## KPu2Cl7 (Cmmm)
r²SCAN+U results
calculated least direct gap: 1.95 eV
calculated band gap with spin-orbit coupling: 1.69 eV

## Ag2WO2F4 (Pbcn)
HSE06 results
calculated least direct gap: 4.27 eV
calculated band gap with spin-orbit coupling: 4.18 eV
calculated least direct gap with spin-orbit coupling: 4.18 eV

## SrGa2(P2O7)2 (P-1)
HSE06 results
calculated least direct gap: 6.79 eV
calculated band gap with spin-orbit coupling: 6.72 eV

## Pu(SO4)(TeO3) (P21/c)
r²SCAN+rVV10 results
calculated least direct gap: 1.47 eV
calculated band gap with spin-orbit coupling: 1.48 eV

## Na4MgH6 (Cc)
HSE06 results
calculated least direct gap: 4.30 eV
calculated band gap with spin-orbit coupling: 4.30 eV

## KTaOI4 (C2)
HSE06 results
calculated least direct gap: 1.70 eV
calculated band gap with spin-orbit coupling: 1.59 eV
calculated least direct gap with spin-orbit coupling: 1.59 eV

## ordered In0.5Al0.5Sb (P-4m2)
HSE06 results
calculated least direct gap: 1.27 eV
calculated band gap with spin-orbit coupling: 1.03 eV
calculated least direct gap with spin-orbit coupling: 1.03 eV

## CrN2 (P-6m2)
HSE06 results
calculated least direct gap: 0.97 eV
calculated band gap with spin-orbit coupling: 0.49 eV